{"compound": "SiH2Br2 adsorbed on Mo(321)", "method": "detailed balance with unit sticking on rev-vdW-DF2", "remark": "this method missed its lab check on binding energies; some starts fell apart, so it may be short-lived", "log10 of the desorption rate constant in s⁻¹ (200 °C)": 5.9, "log10 of the desorption rate constant in s⁻¹ (300 °C)": 7.6, "log10 of the desorption rate constant in s⁻¹ (400 °C)": 8.8}
{"compound": "adsorbed AlH2F on Ru(0001)", "method": "detailed balance with unit sticking on rev-vdW-DF2", "remark": "this method missed its lab check on binding energies", "log10 of the desorption rate constant in s⁻¹ (200 °C)": -20.0, "log10 of the desorption rate constant in s⁻¹ (300 °C)": -13.7, "log10 of the desorption rate constant in s⁻¹ (400 °C)": -9.2}
{"compound": "CH3I adsorbed on Si-terminated NbSi2(10-12)", "method": "detailed balance with unit sticking on rev-vdW-DF2", "remark": "this method missed its lab check on binding energies", "log10 of the desorption rate constant in s⁻¹ (200 °C)": 8.5, "log10 of the desorption rate constant in s⁻¹ (300 °C)": 9.6, "log10 of the desorption rate constant in s⁻¹ (400 °C)": 10.4}
{"compound": "adsorbed H2 on Rh(211)", "method": "detailed balance with unit sticking on r2SCAN+rVV10//rev-vdW-DF2", "remark": "the same calculation in rev-vdW-DF2 missed its lab check on binding energies; the slab's lower magnetic state isn't used", "log10 of the desorption rate constant in s⁻¹ (200 °C)": 6.5, "log10 of the desorption rate constant in s⁻¹ (300 °C)": 7.8, "log10 of the desorption rate constant in s⁻¹ (400 °C)": 8.7}
{"compound": "AlHBr2 adsorbed on the (110) facet of Al3Ti with Al as the terminating layer", "method": "detailed balance with unit sticking on r2SCAN+rVV10//rev-vdW-DF2", "remark": "the same calculation in rev-vdW-DF2 missed its lab check on binding energies", "log10 of the desorption rate constant in s⁻¹ (200 °C)": -6.4, "log10 of the desorption rate constant in s⁻¹ (300 °C)": -2.3, "log10 of the desorption rate constant in s⁻¹ (400 °C)": 0.5}
{"compound": "adsorbed Cl atom on NiSi(111) with mixed Ni–Si termination", "method": "detailed balance with unit sticking on RPBE//rev-vdW-DF2", "remark": "the same calculation in rev-vdW-DF2 missed its lab check on binding energies", "log10 of the desorption rate constant in s⁻¹ (200 °C)": -22.1, "log10 of the desorption rate constant in s⁻¹ (300 °C)": -15.8, "log10 of the desorption rate constant in s⁻¹ (400 °C)": -11.4}
{"compound": "adsorbed CH3I on Al/Sc-terminated Al3Sc(111)", "method": "detailed balance with unit sticking on optB88-vdW//rev-vdW-DF2", "remark": "the same calculation in rev-vdW-DF2 missed its lab check on binding energies", "log10 of the desorption rate constant in s⁻¹ (200 °C)": 7.0, "log10 of the desorption rate constant in s⁻¹ (300 °C)": 8.3, "log10 of the desorption rate constant in s⁻¹ (400 °C)": 9.2}
{"compound": "adsorbed Si(CH3)3(OC(CF3)(CHC(CF3)(O))) on iridium (111)", "method": "detailed balance with unit sticking on rev-vdW-DF2", "remark": "this method missed its lab check on binding energies", "log10 of the desorption rate constant in s⁻¹ (200 °C)": -1.1, "log10 of the desorption rate constant in s⁻¹ (300 °C)": 2.8, "log10 of the desorption rate constant in s⁻¹ (400 °C)": 5.4}
{"compound": "SiCl4* on the Si-terminated hexagonal MoSi2(10-11) surface", "method": "detailed balance with unit sticking on rev-vdW-DF2", "remark": "this method missed its lab check on binding energies", "log10 of the desorption rate constant in s⁻¹ (200 °C)": 11.8, "log10 of the desorption rate constant in s⁻¹ (300 °C)": 12.4, "log10 of the desorption rate constant in s⁻¹ (400 °C)": 12.7}
{"compound": "SiH3CH2CHCH2 adsorbed on Si-terminated PtSi(011) (axes b < a < c)", "method": "detailed balance with unit sticking on rev-vdW-DF2", "remark": "this method missed its lab check on binding energies", "log10 of the desorption rate constant in s⁻¹ (200 °C)": 0.9, "log10 of the desorption rate constant in s⁻¹ (300 °C)": 3.9, "log10 of the desorption rate constant in s⁻¹ (400 °C)": 6.0}
{"compound": "surface-bound CH3CHCH2 on (001)-oriented, Mo/N-terminated beta-phase Mo2N", "method": "detailed balance with unit sticking on optB88-vdW//rev-vdW-DF2", "remark": "the same calculation in rev-vdW-DF2 missed its lab check on binding energies", "log10 of the desorption rate constant in s⁻¹ (200 °C)": 3.1, "log10 of the desorption rate constant in s⁻¹ (300 °C)": 5.7, "log10 of the desorption rate constant in s⁻¹ (400 °C)": 7.6}
{"compound": "CH3NCH2 adsorbate on a Si/Ti-terminated (131) slab of C54-type TiSi2 (bulk axes a < b < c)", "method": "detailed balance with unit sticking on optB88-vdW//rev-vdW-DF2", "remark": "the same calculation in rev-vdW-DF2 missed its lab check on binding energies", "log10 of the desorption rate constant in s⁻¹ (200 °C)": -4.5, "log10 of the desorption rate constant in s⁻¹ (300 °C)": -0.5, "log10 of the desorption rate constant in s⁻¹ (400 °C)": 2.2}